BaAuSeF (space group No. 129)
functional: r2SCAN
directional harmonic mean hole mass ⟨1/m$_h$*⟩⁻¹: 0.613 m_0

Mg$_2$HgZn$_3$Se$_6$ (magnesium mercury zinc selenide) (space group No. 156)
functional: PET-OMat-S (machine-learned potential)
shear modulus (VRH average): 19.55 GPa
Young's modulus E in the Hill approximation: 51.65 GPa
elastic tensor component C$_{11}$: 74.25 GPa
elastic tensor component C$_{12}$: 36.94 GPa
elastic tensor component C$_{13}$: 30.36 GPa
elastic tensor component C$_{33}$: 89.45 GPa

CsNdS$_2$ (cesium neodymium sulfide) (space group No. 194), (0001)-plane biaxial strain: -1.5%
functional: CHGNet 0.3.0 (machine-learned potential)
volume: 31.3 A^3/atom

Ba$_2$Pd intermetallic (space group No. 139), lattice parameters set to Sr$_2$Pd values
functional: PBEsol
mean density of states in a window of roughly ±0.2 eV centred on E$_F$: 0.911 states/eV per atom
mean Fermi velocity ⟨v$_F$⟩: 3.339 10⁵ m/s

ordered Ba$_{0.5}$Ca$_{0.5}$Ag$_2$Si$_2$ (space group No. 65)
functional: LDA
volume: 19.3 A^3/atom

rock-salt HfC (space group Fm-3m), +0.5% uniaxial strain along [110]
functional: r2SCAN
lowest optical-branch frequency at the BZ center (negative for an imaginary mode): 413.7 cm⁻¹
electron-phonon mass enhancement parameter λ: 0.196
electron mean free path at room temperature: 23.24 nm

ordered CdSe$_{0.6}$Te$_{0.4}$ (space group No. 44), +1.6% biaxial strain parallel to (010), zero out-of-plane strain
functional: r2SCAN
elastic strain energy: 5.110 meV per atom
⟨σ$_∥$⟩ (tension positive): 1.575 GPa

Ba$_4$GeP (space group No. 123), applied [110]–[001] shear of +3.6%
functional: MACE-MPA-0 (machine-learned potential)
elastic strain energy: 0.961 meV per atom
shearing stress (τ): 0.209 GPa

ordered Cs$_{0.5}$K$_{0.5}$InPb (space group No. 99), applied [100]–[001] shear of +2.25%
functional: PBEsol
elastic strain energy: 0.322 meV per atom
shearing stress (τ): 0.123 GPa

ordered Sc$_{0.5}$In$_{0.5}$N (space group No. 12), uniaxially strained by -1.2% along [001]
functional: r2SCAN
volume: 12.0 A^3/atom

Ga$_5$N$_2$PAs$_2$ (space group No. 160)
functional: PBEsol
remark: without LO-TO splitting
highest optical phonon frequency at Γ: 600 cm⁻¹

ordered AlAs$_{0.2}$Sb$_{0.8}$ (space group No. 160), uniaxially strained by +1% along [1-100]
functional: DD-r2SCANH+SOC
calculated bandgap: 1.04 eV